Calculated properties

1. monoclinic Sn$_4$Se$_3$S (Cm): CHGNet 0.3.0 (machine-learned potential) energy of mixing from SnS and SnSe in the I4/m structure -2.026 meV/atom